Computed values

Formula, Symmetry, Case, Functional, Remark, Result
amorphous Si3N4 with surface densities of 4.3 NH2 and 4.3 NH per nm², -, "bis(ethylcyclopentadienyl)ruthenium adsorbed on a full inhibitor layer of butanoic acid (bound by nPrCOOH + NH2* → C4H7O2* + NH3; 4.3 per nm²), 1.16 nm² surface unit cell, gas-phase pressure of 10 Pa", transition-state theory on rev-vdW-DF2//r²SCAN+rVV10, not checked against measurements; one patch of a glass that a learned potential made; the slab has a lower form; with estimated vibrations, "log10 θeq of the intact molecule at 250 °C, neglecting reactions -8.1"
baddeleyite-type hafnium oxide, -, "nitrogen at the oxygen position paired with nitrogen at the oxygen position, charge +2, spin 1, on the O site with 3 Hf at a mean 2.08 Å and the O site with 3 Hf at a mean 2.08 Å, about C1 symmetry, nucleus: N with 1 N at 1.27 Å and 2 Hf at 2.22 to 2.26 Å, part of the defect and with the most spin", HSE06, -, isotropic part of the nitrogen-14 hyperfine tensor 13.7 MHz; ¹⁴N dipolar HFCC A_dip (A∥ = A_iso + 2A_dip) -11.6 MHz; spin-up minus spin-down electron count in the atom's Voronoi cell 0.863 electrons; Ns↑ − Ns↓ in the atom's PAW sphere 0.020 electrons; local p-channel spin population (PAW-sphere projection) 0.551 electrons
Si0.5Ge0.5(100)-(2×1) with the single dangling bond of every dimer atom passivated by H, -, "band of the Ge-H stretch of GeH bonded to Ge and two Si (2 modes per cell), 1.2 nm² supercell", PBEsol, one random arrangement of the alloy, mean length of the bonds involved in the stretch 1.548 Å
the gas-phase reaction HfMeCl3 → HfMeCl2 + Cl, -, -, a collision-limit estimate on CCSD(T)//PBE0-D3(BJ), not checked against measurements, "log10 k∞ (s⁻¹), upper bound, 200 °C -39.8; log10 k∞ (s⁻¹), upper bound, 300 °C -29.8; log10 k∞ (s⁻¹), upper bound, 400 °C -22.8"
titanium trialuminide, No. 139, "Zn in solid solution, Δμi ≤ 0 and vacancy E_f ≥ 0 as the only bounds on the rich limits, no limits from other compounds", r²SCAN, this method missed its lab check; this route is in doubt, "activation energy for Al-vacancy-mediated diffusion at equilibrium under Ti-rich conditions, referenced to the most stable site 2.94 eV; activation energy for Al-vacancy-mediated diffusion at equilibrium under Al-rich conditions, referenced to the most stable site 3.51 eV"
the gas-phase dissociative ionization e⁻ + SiCpF2 → SiCpF + F⁺ + 2 e⁻, -, -, CCSD(T)//ωB97X-D3(BJ), not checked against measurements, thermochemical threshold at 0 K 21.70 eV
Pca2₁ HfO2 with Si on 3.12% and Sn on 3.12% of the cation sites, -, "no applied stress, one SQS realization with cell contents Hf30SiSnO64", HSE06, not checked against measurements, calculated energy gap (counting any defect levels) 5.74 eV
"single Co adatom on Rh(1 ML, pseudomorphic)/Ru(0001)", -, -, transition-state theory on r²SCAN+rVV10, "not checked against measurements; the added element's arrangement is assumed; only a scale, as the barrier is under 3 kT", adatom hop rate per path along the easy diffusion direction at 250 °C 1.2e+11 s⁻¹; adatom hop rate per path along the easy diffusion direction at 400 °C 2.2e+11 s⁻¹
wurtzite AlN co-doped with Mg (4.17% of cation sites) and Hf (4.17% of cation sites), -, "zero pressure, single Al44Mg2Hf2N48 SQS realization, uniform (no nucleation or domain walls) switching through the layered hexagonal structure", HSE06 on r²SCAN+rVV10 geometries, not checked against measurements, polarization reversal barrier 186.3 meV per formula unit
the gas-phase protolysis RhCp(CO)2 + HCOOH → Rh(HCOO)(CO)2 + CpH, -, -, ωB97X-D3(BJ), -, entropy change from separated reactants to the transition state on the singlet potential energy surface at 298 K and 1 bar -177.3 J/(mol K); vibrational zero-point component of Δ‡H on the singlet PES referenced to the separated reactants -11.5 kJ mol⁻¹
In_N defect in a freestanding h-BN monolayer, -, -, rev-vdW-DF2, not checked against measurements, formation energy when neutral (from solid In and N2 gas) 8.26 eV
amorphous In-Zn oxide (In:Zn = 1:3), -, "mean spectrum of 8 random O atoms, defect-free, quenched sample 1, 1 eV broadening, energy scale calibrated to ZnO's measured peak", LAK with a full core hole on r²SCAN geometries, not checked against measurements; a learned potential made the glass, cross-section at the top of the only O K-edge NEXAFS peak 0.89 Mb